Calculated properties

Task: estimate the optB88-vdW//rev-vdW-DF2 result for CHCH2CO_ads on iridium (100) (remark: the same calculation in rev-vdW-DF2 missed its lab check).
Answer: formation energy referenced to gas-phase CH4, H2O and H2 2.46 eV

Q: What does DD-PBE0 on HSE06 geometries give for the Ti-H pair (Ti_Al–H_i) in aluminum nitride (charge -1, spin 1/2, about Cs symmetry, nucleus: Al with 4 N at 1.86 to 1.90 Å, 3.13 Å from the atom with the most spin)?
A: The quadrupole coupling constant C_Q(²⁷Al) is -1.61 MHz and the net spin within the atom's Voronoi cell is 0.005 electrons.